Simulation summary

compound	symmetry	case	functional	remark	result
Cu4Ni4Pd(100) surface	I4/mmm	slab thickness = 7.6 Å	HISS	doubtful	electron work function 4.2 eV
Sb2Sr(110) surface	P2_1/m	slab thickness = 12.7 Å	r2SCAN meta-GGA	-	D(E) averaged from about 0.2 eV below to about 0.2 eV above EF 0.453 states/eV per atom
RbSc5Te7Se	Cm	-	DFT-LDA	doubtful: it includes the strain energy of another functional's geometry	formation enthalpy -1.3 eV/atom
ScTaO4	P21	N substituting for O (site 4 of 4), 12.5% N	WC	-	calculated largest energy gap near the Fermi level 1.858 eV; calculated energy separation between the highest filled and lowest empty states 0.483 eV
Al4Mo2Sc	I4/mmm	neutral molybdenum vacancy (V_Mo), 28-atom supercell, elemental reference states	SevenNet-l3i5 (machine-learned potential)	-	defect formation energy 1.5 eV
Al3Fe2Ir	P4/mmm	-	r2SCAN meta-GGA	-	magnetization M 0.2 μB per atom
At2Cl2Cs2Sn	I4/mmm	chlorine-site fluorine (F_Cl), 1 in every 10 substituted	HSE06 hybrid DFT	-	calculated largest energy gap near the Fermi level 2.251 eV; calculated energy separation between the highest filled and lowest empty states 2.251 eV
In4P2AsSb	Cm	Si substituting for P (site 3 of 4), 1 in 8	PET-MAD-S 1.6 (machine-learned potential)	-	substitutional energy 1.4 eV
TiRhCuSn	F-43m	-	PET-OMat-S (machine-learned potential)	without LO-TO splitting	top zone-centre optical mode 205 cm^-1
Al4Cr2Zr	I4/mmm	neutral aluminum antisite on the chromium site (Al_Cr), 28-atom supercell, elemental reference states	HSE06 hybrid DFT	doubtful: it includes the strain energy of another functional's geometry	defect formation energy -0.9 eV
trigonal Cl6InNa3(0001) surface	-	slab thickness = 12.4 Å	GW (G0W0@PBE)	-	calculated bandgap energy 7.2 eV
trinickel silicide	Pm-3m	nickel-site bismuth (Bi_Ni), 1 in every 24 substituted	PET-OMat-S (machine-learned potential)	-	substitutional energy 3.9 eV
disodium cyanamide	C2/m	-	HSE06 hybrid DFT	-	shortest nearest-neighbor distance 1.229 Å
Au3BaIn3	Pmmn	-	TM	-	D(E) averaged from about 0.4 eV below to about 0.4 eV above EF 0.398 states/eV per atom
AuGaMg2Sr(100) surface	I4mm	slab thickness = 4.4 Å	HSE06 hybrid DFT	doubtful: it includes the strain energy of another functional's geometry	surface formation energy 0.8 J/m²
ordered SrMg0.25Zn0.75	Pmm2	strontium-site hafnium (Hf_Sr) (next to 2 Mg and 5 Zn), 1 in every 16 substituted	MACE-MPA-0 (machine-learned potential)	-	substitutional energy 1.4 eV
Cr2Cu2S6Sb	C2/m	-	HSE06 hybrid DFT	-	calculated bandgap energy 0.6 eV
Pd3Te	I-4	-	WC	doubtful: it includes the strain energy of another functional's geometry	formation enthalpy -0.2 eV/atom
Co3MoTi4(110) surface	P4/mmm	slab thickness = 4.3 Å	DFT (PBEsol)	doubtful	D(E) averaged from about 0.2 eV below to about 0.2 eV above EF 1.079 states/eV per atom
CoGa6Ni2	P-3m1	neutral nickel vacancy (V_Ni), 36-atom supercell, elemental reference states	r2SCAN meta-GGA	-	defect formation energy 1.0 eV
CdCsPbRb	Ama2	-	DFT-LDA	doubtful: the result may owe much to the strain of another method's geometry	calculated bandgap energy 0.0 eV
Nb6PtV(100) surface	I4/mmm	slab thickness = 11.4 Å	r2SCAN+SOC	-	D(E) averaged from about 0.2 eV below to about 0.2 eV above EF 0.938 states/eV per atom
Hf3Si2	P4/mbm	silicon-site arsenic (As_Si), 1 in every 12 substituted	DFT (PBEsol)	-	substitutional energy -0.2 eV
Ag4Mg6Y	P-6m2	magnesium-site lithium (Li_Mg) (4-fold site), 1 in every 18 substituted	DFT-LDA	-	D(E) averaged from about 0.4 eV below to about 0.4 eV above EF 0.432 states/eV per atom